compound & symmetry & method & result & experimental value \\
\hline
Cs2TlH2 & No. 166 & r2SCAN & density 4.37 g/cm³; energy above competing phases 19 meV/atom; cohesive energy 1.82 eV/atom; states at Fermi level 0.04 per eV per atom & - \\
Rb2MgGeCl6 & No. 4 & r2SCAN+rVV10 & density 3.01 g/cm³; cohesive energy 3.44 eV/atom & - \\
Ra3Ba & No. 221 & r2SCAN & density 4.68 g/cm³; energy above competing phases 26 meV/atom; cohesive energy 1.58 eV/atom; states at Fermi level 0.88 per eV per atom & - \\
GaAl2AsSe3 & No. 25 & r2SCAN+rVV10 & density 4.27 g/cm³; energy above competing phases 39 meV/atom; cohesive energy 3.90 eV/atom & - \\
SrPd3H & No. 221 & r2SCAN & density 8.95 g/cm³; energy above competing phases 91 meV/atom; cohesive energy 3.69 eV/atom; states at Fermi level 0.22 per eV per atom & - \\
NaSb5S8 & No. 2 & r2SCAN+rVV10 & density 4.13 g/cm³; cohesive energy 3.28 eV/atom & - \\
Th4Ge3 & No. 166 & r2SCAN & density 9.02 g/cm³; energy above competing phases 132 meV/atom; cohesive energy 5.72 eV/atom; states at Fermi level 0.39 per eV per atom & - \\
AuTeI & P21/c & r2SCAN+rVV10 & density 7.38 g/cm³; energy above competing phases 47 meV/atom; cohesive energy 2.67 eV/atom & - \\
ZnMn2O3 & No. 44 & r2SCAN+U & density 4.84 g/cm³; energy above competing phases 16 meV/atom & - \\
ordered GeI0.5Cl1.5 & No. 11 & r2SCAN+rVV10 & density 3.70 g/cm³; energy above competing phases 37 meV/atom; cohesive energy 3.01 eV/atom & - \\
AcNi2 & Fd-3m & r2SCAN & density 10.71 g/cm³; energy above competing phases 140 meV/atom; cohesive energy 4.35 eV/atom; states at Fermi level 0.39 per eV per atom & - \\
RbHgCl2 & Cmmm & r2SCAN+rVV10 & density 4.02 g/cm³; energy above competing phases 195 meV/atom; cohesive energy 2.36 eV/atom & - \\
NaSrN & No. 129 & rev-vdW-DF2 & density 4.01 g/cm³; energy above competing phases 240 meV/atom & - \\
thiospinel FeRh2S4 & - & r2SCAN & density 5.38 g/cm³; cohesive energy 4.50 eV/atom & - \\
phosgenite (Pb2(CO3)Cl2) & - & r2SCAN+rVV10 & density 6.23 g/cm³; energy above competing phases -13 meV/atom; cohesive energy 4.65 eV/atom & density = 6.13 g/cm³ (phosgenite) \\
NaLiTl & P-3m1 & r2SCAN & density 5.47 g/cm³; cohesive energy 1.74 eV/atom; states at Fermi level 0.28 per eV per atom & - \\